Formula  Case  Method  Remark  ²⁷Al Fermi contact coupling A_iso [MHz]  Axial part b of the aluminum-27 hyperfine interaction (A∥ = A_iso + 2b) [MHz]
theta-alumina  oxygen divacancy, charge +1, spin 1/2, on the O site with 3 Al at a mean 1.83 Å and the O site with 3 Al at a mean 1.79 Å, about C1 symmetry, nucleus: Al with 3 O at 1.77 to 1.82 Å, 2.62 Å from the atom with the most spin  HSE06 hybrid DFT  this charge is never the stable one; the isotropic part lacks core polarization  129  7.95
aluminum nitride  Ir dopant on an Al site, charge 0, spin 1, about C3v symmetry, nucleus: Al with 4 N at 1.88 to 1.91 Å, 2.96 Å from the atom with the most spin, mean of 3 alike  DD-PBE0 on HSE06 geometries  the isotropic part lacks core polarization  -2.34  0.61